First-principles data

Formula & Symmetry & Case & Theory & Remark & Result \\
\hline
surface reaction CH$_{3}$CH(CH$_{3}$)CH$_{3}$_ads → CH$_{3}$CH(CH$_{2}$)CH$_{3}$_ads + H_ads on RuAl(110), Al/Ru termination & - & - & optB88-vdW//rev-vdW-DF2 & the same calculation in rev-vdW-DF2 missed its lab check & forward activation barrier from the adsorbed reactant 0.79 eV; transition-state energy referenced to the vapor-phase reactant 0.13 eV \\
amorphous oxide with a metal composition of In:Ga:Zn = 1:3:2 & - & O atom (bonded to 2 Ga and 1 Zn at 1.84 to 2.10 Å), undefected host, quenched structure no. 8 & HSE06 on r2SCAN geometries & such values missed their lab check; a learned potential made the glass & ¹⁷O quadrupole coupling constant (C_Q) 3.51 MHz \\
amorphous oxide with a metal composition of In:Ga:Zn = 3:2:1 & - & O atom (bonded to 1 In and 2 Ga; 2.58 Å from the defect) at interstitial H (charge -1; as H on metal; nearest metals In at 1.8 Å, In at 1.9 Å, Ga at 2.9 Å, Ga at 3.0 Å and Ga at 3.1 Å) & r²SCAN & such values missed their lab check; a learned potential made the glass; usually not the lowest form at this charge; includes a lasting rearrangement of the glass & ¹⁷O quadrupole coupling constant (C_Q) 6.13 MHz; EFG asymmetry parameter η 0.31 \\
interstitial H in amorphous In-W oxide (In:W = 14:1) & - & mean over samples, Fermi level at the conduction band minimum, against ½H2 & HSE06 (relaxed in HSE06) & a learned potential made the glass; not checked against measurements; single trapped electrons weren't searched, and may be lower in hybrids & min. E$_{f}$ over sites (charge state +1) -1.42 eV; most-stable-site formation energy (charge -1, only hydridic H counted at -1) 0.87 eV \\
beta-Ga$_{2}$O$_{3}$ & C2/m & Li substituting for Ga paired with an O-site vacancy, charge +2, spin 1, on the Ga site with 4 O at a mean 1.84 Å and the O site with 3 Ga at a mean 1.91 Å, about Cs symmetry, nucleus: Ga with 6 O at 1.92 to 2.06 Å, 2.02 Å from the atom with the most spin, mean of 2 alike & r2SCAN on HSE06 geometries & the sign means little, as η is near 1 & ⁶⁹Ga quadrupole coupling constant 10.7 MHz \\
wurtzite GaN & - & H interstitial paired with the N self-interstitial, total magnetization (μB): 1 for q = +1, 0 for q = 0 & HSE06 & such barriers missed their lab check, and real ones can be far lower & classical electron capture barrier at charge +1 from the configuration coordinate diagram 0.21 eV; Marcus barrier height for electron trapping at the defect with charge +1 0.10 eV; classical hole-capture energy barrier from the crossing of the configuration-coordinate curves, initial charge 0 0.16 eV; ΔE$_{b}$ for h⁺ capture (Marcus), initial charge state 0 0.20 eV \\
a shorted capacitor of tetragonal (P4mm) BaTiO3 (001) between Pt(001) electrodes & - & 17 cation planes thick, ending in TiO2, fcc Pt strained to fit the film, abrupt single-domain model, with Sn in place of all the outermost cations at its top interface, polarized toward the top interface, at the interface that the polarization points toward & r2SCAN+rVV10 & not checked against measurements & vertical distance between the outermost film cations and the electrode's surface plane 2.17 Å; buckling of the interfacial electrode plane 0.00 Å; areal Bader charge density of the nearer half of the electrode -1.30 e/nm²; average net charge on the film's outermost oxygen atoms from Bader analysis -1.22 e; height of the film's outermost O atom relative to its last cation plane -0.47 Å \\
zinc-blende GaAs & - & Ga on the As site paired with O substituting for As, most stable geometry for each charge state & DD-r2SCAN & the spin is unsure & (0/1+) donor level above the valence band 0.24 eV; pressure coefficient of ε(+1/0) − E$_{V}$ -6 meV/GPa; linear pressure coefficient of E$_{CBM}$ − ε(+1/0) 119 meV/GPa \\
zinc-blende ZnSe & - & Se on the Zn site, total magnetization (μB): 0 for q = 0, 1 for q = -1 & HISS + one-dimensional multiphonon theory with HSE06 coupling & a lower electronic state was found; one vibration describes it poorly; such values missed their lab check badly, and real capture can be far faster & electron-capture cross section of the 0 charge state at 300 K, direct multiphonon process 2.8e-15 cm² \\
m-HfO$_{2}$ & - & Nb substituting for Hf paired with Sn substituting for Hf, charge 0, spin 1/2, about C1 symmetry, nucleus: Hf with 7 O at 2.05 to 2.25 Å, 3.4 Å from the atom with the most spin & r2SCAN on HSE06 geometries & hardly checked against measurements for such a metal; the isotropic part lacks core polarization & A$_{iso}$(¹⁷⁷Hf) 7.32 MHz; ¹⁷⁷Hf anisotropic hyperfine parameter b (A∥ = a + 2b) 0.51 MHz \\
4H-SiC & - & Re substituting for Si, 4H polytype, charge 0, spin 1/2, on the hexagonal site of Si, about Cs symmetry, nucleus: Si with 4 C at 1.88 to 1.90 Å, 3.1 Å from the atom with the most spin, mean of 2 alike & HSE06 & a mean over unlike nuclei or directions; the isotropic part lacks core polarization & Si-29 contact hyperfine constant -44.4 MHz; ²⁹Si dipolar hyperfine coupling T (A∥ = a$_{iso}$ + 2T) -3.74 MHz \\
the aqueous cleavage of the Si-N bond of SiF3-N(SiH3)2 (a cluster model of silicon nitride) by acid hydrolysis with H3O⁺ & - & 2 further explicit waters, etchant at 1 mol/L, associative path & r2SCAN-D4/SMD//B3LYP-D4 & this method missed its lab check; the change with temperature is unreliable; ωB97M-V's Si-N barriers are far below those from measured etch rates & log10(k$_{Eyring}$/s⁻¹) per bond at 80 °C with 1 mol/L etchant 1.0; log10(k$_{Eyring}$/s⁻¹) per bond at 160 °C with 1 mol/L etchant 1.4 \\